{"formula": "orthorhombic Ag3PS4(010)/rhombohedral Sb2Te3(0001) interface", "xc": "r2SCAN+rVV10", "separation work [J/m2]": 0.294, "smallest cross-interface atomic separation [Å]": 2.95, "dipole-induced potential shift at the interface [eV]": 0.464}
{"formula": "Li on Ga2AsP(110)", "xc": "r2SCAN", "interfacial energy per unit area (γ_int) [J/m2]": -2.47}
{"formula": "Re/InAs(110) interface", "xc": "r2SCAN", "interfacial energy per unit area (γ_int) [J/m2]": 1.40}
{"formula": "barium zirconium borate (BaZr(BO3)2)", "sg": "#167", "xc": "r2SCAN", "theoretical bandgap [eV]": 4.86}
{"formula": "hexagonal Li3As(10-10)/hexagonal WSe2(0001) interface, lattice match 2", "xc": "r2SCAN+rVV10", "separation work [J/m2]": 0.297, "smallest cross-interface atomic separation [Å]": 2.62, "dipole-induced potential shift at the interface [eV]": -0.828}
{"formula": "Fm-3m Ag(100) on P212121 BaSiO3(001)", "xc": "r2SCAN+rVV10 with HSE06 band edges", "remark": "this method failed a lab check: a barrier's change between two metals on one substrate", "electron Schottky barrier [eV]": 2.64, "hole Schottky barrier [eV]": 3.82}
{"formula": "SiC(110) [F-43m]/cubic GaSb(110) interface", "xc": "r2SCAN+rVV10", "separation work [J/m2]": 1.89, "smallest cross-interface atomic separation [Å]": 2.03, "dipole-induced potential shift at the interface [eV]": 0.741}
{"formula": "tetragonal CoPt(101)/hexagonal MoS2(0001)", "xc": "r2SCAN+rVV10 with HSE06 band edges", "remark": "this method failed a lab check: a barrier's change between two metals on one substrate", "electron Schottky barrier [eV]": 0.558, "hole Schottky barrier [eV]": 0.888}
{"formula": "orthorhombic YGe(001)/trigonal CaCd2Sb2(0001)", "xc": "r2SCAN+rVV10 with HSE06 band edges", "remark": "this method failed a lab check: a barrier's change between two metals on one substrate", "electron Schottky barrier [eV]": 0.535, "hole Schottky barrier [eV]": 0.0443}
{"formula": "monolayer MoSe2 on TaS2", "xc": "r2SCAN+rVV10 with HSE06 band edges", "remark": "this method failed a lab check: a barrier's change between two contacts, against spectra", "electron Schottky barrier [eV]": 1.76, "hole Schottky barrier [eV]": 0.0444}
{"formula": "orthorhombic ZrPtGe(100)/tetragonal Ag2ZnSnS4(110) interface, lattice match 2", "xc": "r2SCAN+rVV10", "smallest cross-interface atomic separation [Å]": 2.44, "dipole-induced potential shift at the interface [eV]": -1.56}
{"formula": "Pnna BiTaO4(010) on P2/c GdTaO4(001)", "xc": "r2SCAN+rVV10", "separation work [J/m2]": 0.465, "smallest cross-interface atomic separation [Å]": 2.59, "dipole-induced potential shift at the interface [eV]": -0.325}
{"formula": "cubic ZnSe(110)/rhombohedral BaTiO3(11-20) interface, lattice match 2", "xc": "r2SCAN+rVV10", "separation work [J/m2]": 0.753, "smallest cross-interface atomic separation [Å]": 1.95, "dipole-induced potential shift at the interface [eV]": 1.01}
{"formula": "orthorhombic W2C(010)/tetragonal KAgO(110) interface", "xc": "r2SCAN+rVV10", "remark": "this method failed a lab check: work of separation", "separation work [J/m2]": 2.64}
{"formula": "rhombohedral B6O(01-12) on top of orthorhombic Ca3VN3(100)", "xc": "r2SCAN+rVV10 with HSE06 band edges", "ΔE_v (B6O relative to Ca3VN3) [eV]": -0.686, "ΔE_c (B6O relative to Ca3VN3) [eV]": 0.210}
{"formula": "tetragonal WSi2(001)/tetragonal ZnAl2Te4(100) interface", "xc": "r2SCAN+rVV10", "smallest cross-interface atomic separation [Å]": 2.51, "dipole-induced potential shift at the interface [eV]": -0.338}
{"formula": "cubic Li(100)/trigonal GeO2(10-11)", "xc": "r2SCAN+rVV10 with HSE06 band edges", "remark": "this method failed a lab check: a barrier's change between two metals on one substrate", "electron Schottky barrier [eV]": 0.0969, "hole Schottky barrier [eV]": 5.34}
{"formula": "orthorhombic SrSn(111)/monoclinic Cu2SnS3(010)", "xc": "r2SCAN+rVV10 with HSE06 band edges", "remark": "this method failed a lab check: a barrier's change between two metals on one substrate", "electron Schottky barrier [eV]": -0.00401, "hole Schottky barrier [eV]": 0.606}
{"formula": "junction between SrHfO3 and SrSn0.5Hf0.5O3, pseudomorphic on LaScO3(001)", "xc": "a dielectric-dependent hybrid with spin–orbit coupling", "ΔE_v (SrHfO3 relative to SrSn0.5Hf0.5O3) [eV]": 0.204, "theoretical E_g(SrHfO3) [eV]": 6.40, "theoretical E_g(SrSn0.5Hf0.5O3) [eV]": 6.80}
{"formula": "Fd-3m LaNi2(100) on P-31m CaSb2O6(10-12)", "xc": "r2SCAN+rVV10", "remark": "this method failed a lab check: work of separation", "separation work [J/m2]": 3.49}
{"formula": "monoclinic MnPS3(001) on top of hexagonal MoSe2(0001)", "xc": "r2SCAN+rVV10 with HSE06 band edges", "ΔE_v (MnPS3 relative to MoSe2) [eV]": -1.21, "ΔE_c (MnPS3 relative to MoSe2) [eV]": 0.378}
{"formula": "rhombohedral B13C2(0001)/orthorhombic BaTiO3(100)", "xc": "r2SCAN+rVV10 with HSE06 band edges", "remark": "this method failed a lab check: a barrier's change between two metals on one substrate", "electron Schottky barrier [eV]": 0.115, "hole Schottky barrier [eV]": 3.40}
{"formula": "rhombohedral SrSn2As2(0001)/tetragonal NbGa3(101) interface, lattice match 3", "xc": "r2SCAN+rVV10", "separation work [J/m2]": 1.42, "smallest cross-interface atomic separation [Å]": 2.70, "contact potential difference (CPD) [eV]": -0.664}
{"formula": "W(110) [Im-3m]/orthorhombic Ru5Si3(010) interface, lattice match 2", "xc": "r2SCAN+rVV10", "separation work [J/m2]": 5.05, "smallest cross-interface atomic separation [Å]": 2.39, "contact potential difference (CPD) [eV]": 0.320}